{"compound": "tetragonal AuPt₃Y₂Si₄", "space_group": "P4̄m2", "method": "r²SCAN", "unscreened free-carrier plasma energy ħω_p [eV]": 5.29, "lowest unscreened intraband plasma energy over electric-field directions [eV]": 4.14, "lowest plasmon energy [eV]": 18.32, "quasi-static Q_LSPR (−ε1/ε2) at 633 nm": 0.19, "total solar absorptance of an opaque surface [%]": 44, "daylight transmittance of a 10 nm film [%]": 41}
{"compound": "CsAcNb2O7", "space_group": "P4/mmm", "method": "r²SCAN", "Cs 5p orbital occupancy per atom": 6.0, "barycentre of the filled part of the Cs 5p band referenced to the valence band edge Ev [eV]": -6.58, "Ac 6d orbital occupancy per atom": 1.0, "barycentre of the filled part of the Ac 6d band referenced to the valence band edge Ev [eV]": -2.65, "Ac 5f orbital occupancy per atom": 0.4, "barycentre of the filled part of the Ac 5f band referenced to the valence band edge Ev [eV]": -2.16}